Computed values

Zn2As2O7 [C2/m] / GGA-PBEsol / ρ 4.981 g/cm³ / ⟨dNN⟩ 1.768 Å / a 6.465 Å / cell parameter along the b axis 8.589 Å / lattice constant c 4.824 Å / conventional unit cell angle β 102.2 deg